Simulation summary

Calculations on cubic ScIr2Hf (space group Fm-3m) with DFT-HSE06 yield a density of states within about 0.2 eV of the Fermi energy of 0.526 states/eV per atom and an average Fermi velocity of 7.798 10⁵ m/s.